| formula | symmetry | system | method | remark | electron effective mass m* [m₀] | measured |
|---|---|---|---|---|---|---|
| urea (CH4N2O) | P-421m | at 6 GPa | r2SCAN+rVV10 | - | 0.72 | - |
| C2H6N10O2 | P-1, #2 | at 1.5 GPa | LDA | doubtful | 3.54 | - |
| InCuBr4 | I-4, #82 | - | PBEsol | - | 0.34 | - |
| chalcopyrite-type CuPN2 | - | +1.6% biaxial strain in the (100) plane, other dimensions held | r2SCAN | - | 0.40 | - |
| ZnHgPb3S5 | R3m, #160 | - | r2SCAN | - | 0.58 | - |
| As2Se3 | C2/m | - | r2SCAN+D3(BJ) | - | 0.15 | As2Se3 (phase not stated): electron mass = 0.36 m_e |
| Nb2KCsO6 | Amm2, #38 | - | r2SCAN | - | 0.73 | - |
| 2H-gallium arsenide | - | +1.8% shear strain between [0001] and [1-100] | v2-sregTM | - | 0.05 | unstrained GaAs (phase not stated): electron mass = 0.067 m_e (zone centre) |